Computed values

CCuLa (space group C2/m, No. 12) was studied in DFT (r2SCAN), where its cell volume per atom equals 19 Å3/atom. Within DFT (r2SCAN), Al<sub>3</sub>RuZr (space group Pm-3m, No. 221) is found to have an imaginary part of the interband dielectric function at 0.5 eV of 57, an imaginary part of the interband dielectric function at 0.75 eV of 44, an imaginary part of the interband dielectric function at 1 eV of 34, an imaginary part of the interband dielectric function at 1.25 eV of 23, an imaginary part of the interband dielectric function at 1.5 eV of 23 and an imaginary part of the interband dielectric function at 2 eV of 20. Within DFT (r2SCAN), Sr2Au3Ga4Al (space group P-4m2) is found to have a stiffness coefficient c<sub>11</sub> of 120 GPa, a stiffness coefficient c<sub>12</sub> of 36.3 GPa, a stiffness coefficient c<sub>13</sub> of 65.3 GPa, a stiffness coefficient c<sub>33</sub> of 112 GPa and a stiffness coefficient c<sub>66</sub> of 23.0 GPa. C5H6ClN3O (space group P21/c) was studied in r²SCAN+rVV10 shifted to the HSE06 gap, where its refractive index in the long-wavelength limit equals 1.76, its high-frequency dielectric constant ε<sub>∞</sub> equals 3.09, its n(589 nm) equals 1.80, its birefringence in the long-wavelength limit equals 0.319, its 589 nm birefringence equals 0.350 and its Abbe number equals 25. V5AlC2 (space group Immm) was studied in DFT (r2SCAN), where its average interband contribution to Im(ε) in the 800–2500 nm range equals 43. C<sub>18</sub>H<sub>17</sub>BrO<sub>4</sub> (space group P-1, No. 2) was studied in r²SCAN+rVV10 shifted to the HSE06 gap, where its theoretical absorption onset relative to the band gap equals 0.08 eV, its optical absorption edge at 10 μm⁻¹ (direct transitions only) equals 2.91 eV, its direct contribution to the absorption coefficient at 589 nm equals 0.00 per μm and its ideal solar cell efficiency for a 0.5 μm thick absorber with direct absorption only equals 5.5 %. Mo<sub>2</sub>TaTe<sub>6</sub> (space group C2/m, No. 12) was studied in r²SCAN+rVV10, where its electron occupation of the 5d subshell per tantalum atom equals 4.2, its occupied Ta 5d band center relative to the Fermi level equals -2.73 eV, its electron occupation of the 4d subshell per molybdenum atom equals 5.4, its occupied Mo 4d band center relative to the Fermi level equals -2.68 eV, its electron occupation of the 5s subshell per tellurium atom equals 1.8 and its occupied Te 5s band center relative to the Fermi level equals -11.65 eV. GeNTe (space group C2/m, No. 12) was studied in r²SCAN+rVV10, where its d<sub>NN</sub>(N–N) equals 1.10 angstrom and its nearest-neighbour Ge–Te distance equals 2.69 angstrom. Within DFT (r2SCAN), Ga<sub>4</sub>In<sub>12</sub>Ir<sub>2</sub>O<sub>15</sub> (space group Pnn2, No. 34) is found to have an n-type DOS effective mass of 0.22 m_0, an effective density of states for electrons at T = 300 K of 2.5e+18 cm^-3, an energy separation to the next conduction band of 0.29 eV, a hole effective mass of 2.5 m_0, a DOS effective mass m*<sub>DOS</sub> (holes) of 5.2 m_0 and a VB effective density of states at 300 K of 2.9e+20 cm^-3. Within r²SCAN+rVV10, As<sub>2</sub>Ba<sub>2</sub>Cd<sub>2</sub>O (space group P6<sub>3</sub>/mmc, No. 194) is found to have a conduction-band effective mass parallel to the ab plane of 0.060 m_0 and a m<sub>e</sub>* along c of 0.22 m_0. Within r²SCAN+U+rVV10, RbFe2Cl8 (space group C2/m) is found to have an average net Bader charge per Rb atom of 0.89 e, an average net Bader charge per Fe atom of 1.61 e and an average net Bader charge per Cl atom of -0.51 e. Within DFT (r2SCAN), Bi<sub>2</sub>IrZr<sub>4</sub> (space group I4/mcm, No. 140) is found to have an electron occupation of the 4d subshell per zirconium atom of 3.1, an occupied Zr 4d band center relative to the Fermi level of -1.98 eV, an electron occupation of the 5d subshell per iridium atom of 7.8, an occupied Ir 5d band center relative to the Fermi level of -3.59 eV, an electron occupation of the 6s subshell per bismuth atom of 1.7 and an occupied Bi 6s band center relative to the Fermi level of -11.23 eV. CsO<sub>6</sub>Te<sub>2</sub> (space group Fd-3m, No. 227) was studied in DFT (r2SCAN), where its elastic shear modulus equals 60.6 GPa, its modulus of elasticity equals 156 GPa, its Poisson ratio (ν) equals 0.28, its volumetric mass density equals 5.64 g/cc, its B equals 120 GPa and its elastic anisotropy index Aᵁ equals 0.09. Within DFT (r2SCAN), HfMo<sub>2</sub>Nb<sub>3</sub> (space group P4/mmm, No. 123) is found to have an electron occupation of the 5d subshell per hafnium atom of 3.0, an occupied Hf 5d band center relative to the Fermi level of -1.52 eV, an electron occupation of the 4d subshell per niobium atom of 4.2, an occupied Nb 4d band center relative to the Fermi level of -1.92 eV, an electron occupation of the 4d subshell per molybdenum atom of 5.3 and an occupied Mo 4d band center relative to the Fermi level of -1.98 eV. Ti5NbRh2 (space group I4/mmm) was studied in DFT (r2SCAN), where its elastic shear modulus equals 61.5 GPa, its modulus of elasticity equals 164 GPa, its Poisson ratio (ν) equals 0.33, its volumetric mass density equals 7.10 g/cc, its B equals 161 GPa and its elastic anisotropy index Aᵁ equals 0.15. Within DFT (r2SCAN), Ga<sub>4</sub>RhRu<sub>2</sub>Sc (space group R-3m, No. 166) is found to have a mean Sc Bader volume of 10.2 Å^3, a mean Ru Bader volume of 18.9 Å^3, a mean Rh Bader volume of 16.4 Å^3 and a mean Ga Bader volume of 12.9 Å^3. Ni<sub>3</sub>Pt (space group Pnma, No. 62) was studied in DFT (r2SCAN), where its net magnetization equals 0.64 T and its spin polarization of the density of states at the Fermi level equals -57 %. Experiment gives Ni0.75Pt0.25 (alloy) a saturation moment per atom of 0.44 μB. GeO<sub>2</sub> (space group C222<sub>1</sub>, No. 20) was studied in DFT (r2SCAN), where its volumetric mass density equals 3.58 g/cc. When GeO2 (α, tetragonal, P42/mnm) is measured, the density is 6.239 g/cm³ (293 K). Within DFT (r2SCAN), the 99Ru Mössbauer spectrum of Hf3RuPd2 (space group P4/mmm) is found to have an isomeric shift of ruthenium referred to Ru metal of -0.05 mm/s, a Ru quadrupole coupling constant of -0.10 mm/s, an EFG V<sub>zz</sub> (Ru) of -1.24 ×10²¹ V/m² and a quadrupole asymmetry parameter for ruthenium of 0.00. Within DFT (r2SCAN), Pd3Ag2Se2 (space group C2/m) is found to have an imaginary part of the interband dielectric function at 3 eV of 8.9 and an imaginary part of the interband dielectric function at 5 eV of 6.2. Within DFT (r2SCAN), Hf<sub>3</sub>Sn<sub>2</sub>Zr<sub>2</sub> (space group C2/m, No. 12) is found to have an electron occupation of the 5p subshell per tin atom of 3.0 and an occupied Sn 5p band center relative to the Fermi level of -3.04 eV. CuNiPd<sub>2</sub> (space group R-3m, No. 166) was studied in DFT (r2SCAN), where its net magnetization equals 0.29 T and its spin polarization of the density of states at the Fermi level equals -61 %. La<sub>2</sub>PtRh<sub>3</sub> (space group R-3m, No. 166) was studied in DFT (r2SCAN), where its stiffness coefficient c<sub>11</sub> equals 222 GPa, its stiffness coefficient c<sub>12</sub> equals 113 GPa, its stiffness coefficient c<sub>13</sub> equals 109 GPa, its stiffness coefficient c<sub>33</sub> equals 239 GPa, its stiffness coefficient c<sub>44</sub> equals 44.2 GPa and its stiffness coefficient c<sub>14</sub> equals 15.7 GPa. Within DFT (r2SCAN), Cu<sub>13</sub>La (space group Fm-3c, No. 226) is found to have an imaginary part of the interband dielectric function at 0.5 eV of 128, an imaginary part of the interband dielectric function at 0.75 eV of 59, an imaginary part of the interband dielectric function at 1 eV of 31, an imaginary part of the interband dielectric function at 1.25 eV of 22, an imaginary part of the interband dielectric function at 1.5 eV of 17 and an imaginary part of the interband dielectric function at 2 eV of 11.